compound, symmetry, theory, mean Sb–neighbor distance (8 nearest neighbors) [Å], mean Bi–neighbor distance (8 nearest neighbors) [Å]
monoclinic Sr2Ca2Mg2P2BiSb, #8, HSE06, 3.204, 3.234